Calculated properties

Compound, Symmetry, Case, Method, Remark, Result
"fluorinated monoclinic HfO2(-111), with 18.3 F per nm²", -, "band of the antisymmetric Hf-F stretch of F bonded to three Hf (mixed with the Hf-F stretch of F bonded to two Hf; 3 modes per cell), cell area 1.3 nm²", DFT-PBEsol, such values missed their lab check in r2SCAN+rVV10, harmonic wavenumber (intensity-weighted mean) 513 cm-1
beta-Si₃N₄, -, "C_Si–Hf_Si complex, charge +1, C1 symmetry, local vibrational mode: the 3rd highest of 3, in a phonon gap", HSE06 at r2SCAN's lattice, "its lab check passed, but had no case like this; may lie within the host's longitudinal optical band", harmonic wavenumber 765 cm-1
Si₂N₂O, Cmc2₁, "point defect Hᵢ, charge -1, C1 symmetry, local vibrational mode: the highest of 2, mainly a stretch of Si-H", PBEsol at r2SCAN's lattice, -, harmonic wavenumber 1923 cm-1
H–Si(100)(2×1) with one Si–H bond per dimer atom, -, "band of the bend of CH bonded to two C and Ru (mixed with the C-C stretch of CH bonded to two C and Ru; the 4th highest in wavenumber of 6 such; 2 modes per cell) at the reacting site after the step Si-H* + RuCp2 → Si-Ru(C5H5)* + CpH, cell area 1.2 nm²", r2SCAN+rVV10, the product may have lower forms, harmonic wavenumber (intensity-weighted mean) 1010 cm-1; harmonic wavenumber with D in place of H 775 cm-1
a-SiO₂ (4.1 OH/nm²), -, "band of the antisymmetric Si-O stretch of O bonded to two Si (one mode per cell) at the reacting site after the step O-H* + SiMe3Cl → O-SiMe2Cl* + CH4, cell area 1.5 nm²", DFT-PBEsol, "such values missed their lab check in r2SCAN+rVV10; one small patch, and a learned potential made the glass; the product may have lower forms", harmonic wavenumber 1118 cm-1
tungstenite (WS₂), P6₃/mmc, "point defect C_S, 2H polytype, at the measured lattice, charge 0, C3v symmetry, local vibrational mode: the 2nd highest of 2", hybrid DFT (HSE06), -, harmonic wavenumber 651 cm-1
a-Al₂O₃ (7.2 OH/nm²), -, "band of the rock of CH3 bonded to Si (mixed with the antisymmetric Si-C stretch of CH3 bonded to Si; the lower in wavenumber of 2 such; 2 modes per cell) at the reacting site after the step O-H* + SiMe3(NMe2) → O-SiMe3* + HNMe2, cell area 1.1 nm²", rev-vdW-DF2, "such values missed their lab check in r2SCAN+rVV10; one small patch, and a learned potential made the glass; the product may have lower forms", harmonic wavenumber (intensity-weighted mean) 738 cm-1
gaseous Rh(NH2)⁺, -, "quartet, cation of: amidorhodium", ωB97X-D3(BJ), -, harmonic wavenumber (mode 1 of 6 in ascending order) 520 cm-1; harmonic wavenumber (mode 2 of 6 in ascending order) 650 cm-1; harmonic wavenumber (mode 3 of 6 in ascending order) 693 cm-1; harmonic wavenumber (mode 4 of 6 in ascending order) 1574 cm-1; harmonic wavenumber (mode 5 of 6 in ascending order) 3491 cm-1; harmonic wavenumber (mode 6 of 6 in ascending order) 3588 cm-1
4H-SiC, -, "point defect Cᵢ, 4H polytype, charge -2, C1 symmetry, local vibrational mode: the 2nd highest of 2", PBEsol at r2SCAN's lattice, -, harmonic wavenumber 1008 cm-1
H–Ge(100)(2×1) with one Ge–H bond per dimer atom, -, "band of the skeletal bend at N bonded to two C and Hf (mixed with the skeletal bend at Hf bonded to Ge and three N; torsion of CH3 bonded to N; one mode per cell) at the reacting site after the step Ge-H* + Hf(NMe2)4 → Ge-Hf(NMe2)3* + HNMe2, cell area 1.3 nm²", DFT-PBEsol, the product may have lower forms, harmonic wavenumber 287 cm-1
GaAs, -, "Si_As–Hᵢ complex, charge 0, nearly C3v symmetry, local vibrational mode: the 6th highest of 6, shared by the defect's H and Si", DFT (r2SCAN), -, harmonic wavenumber 305 cm-1; harmonic wavenumber (³⁰Si in place of ²⁸Si at the defect's Si) 304 cm-1
AlN(101̄0) fully covered with Al–NH₂ and N–H groups (one adsorbate per top-layer Al or N), -, "band of the symmetric C-H stretch of CH3 bonded to N (5 modes per cell) at the reacting site after the step N-H* + Hf(NMe2)4 → N-Hf(NMe2)3* + HNMe2, cell area 0.9 nm²", rev-vdW-DF2, the product may have lower forms, harmonic wavenumber (intensity-weighted mean) 2822 cm-1
InGaZnO₄, P2/m, "N_O–Si_Ga complex, Ga and Zn ordered in rows, charge +1, C1 symmetry, local vibrational mode: the 3rd highest of 4", HSE06 at r2SCAN's lattice, "its lab check passed, but had no case like this", harmonic wavenumber 790 cm-1
hydroxylated (1̄11) surface of monoclinic ZrO₂ with 4.5 bridging OH groups per nm², -, "band of the O-H stretch of OH bonded to two Zr (6 modes per cell), cell area 1.3 nm²", DFT-PBEsol, such values missed their lab check in r2SCAN+rVV10, harmonic wavenumber (intensity-weighted mean) 3652 cm-1
wurtzite GaN, P63mc, "Si on Ga's site, charge +1, C3v symmetry, local vibrational mode: the 2nd highest of 5, mostly of atoms other than the defect's Si", RPBE at r2SCAN's lattice, may lie within the host's longitudinal optical band, harmonic wavenumber 766 cm-1